Formula	Symmetry	Method	Result	measured
triclinic C₈H₁₂O₅	P1̄, triclinic	r²SCAN+rVV10	energy above hull 312 meV/atom; cohesive energy 4.51 eV/atom; density 1.49 g/cm³	-
orthorhombic BaAl₂O₄	Pnma, orthorhombic	DFT (r2SCAN)	energy above hull 321 meV/atom; cohesive energy 5.95 eV/atom; density 5.15 g/cm³	BaAl2O4 (P63): density 3.99 g/cm³
monoclinic C₆H₅Ag₂ClO₅S	P2₁/c, monoclinic	r²SCAN+rVV10	energy above hull 281 meV/atom; cohesive energy 4.60 eV/atom; density 3.17 g/cm³	-
trigonal GdAg₂FeO₄	P3̄m1, trigonal	r²SCAN+U	energy above hull 146 meV/atom; density 6.86 g/cm³	-